Computed values

PBEsol predicts that rhombohedral LaZnAsN (R3m) has a bulk resistivity at room temperature of 70.8 μΩ·cm.
PBEsol gives tetragonal WPtRu (P4/nmm) (remark: doubtful) a bulk resistivity at room temperature of 11.6 μΩ·cm.
PBEsol gives rhombohedral W4Ti3 (R3m) a bulk resistivity at room temperature of 29.7 μΩ·cm.
PBEsol predicts that rhombohedral Ca2Rh3Al (R-3m) has a bulk resistivity at room temperature of 27.5 μΩ·cm.
PBEsol predicts that tetragonal HfZrAuAg (P4mm) has a bulk resistivity at room temperature of 15.5 μΩ·cm.
PBEsol predicts that hexagonal SrMg3Ag2 (P6/mmm) has a bulk resistivity at room temperature of 10.7 μΩ·cm.
r2SCAN predicts that white tin (elemental tin) has a bulk resistivity at room temperature of 10.9 μΩ·cm. In the lab, Sn (I41/amd) shows a resistivity of 11.5 μΩ cm (293 K, bulk).
r2SCAN gives tetragonal iridium(IV) oxide (IrO2) (P4_2/mnm) (+2% uniaxial deformation along [110], cell otherwise fixed) a bulk resistivity at room temperature of 9.5 μΩ·cm. Measurements on unstrained IrO2 (rutile, P42/mnm) find a resistivity of 49 μΩ cm (300 K).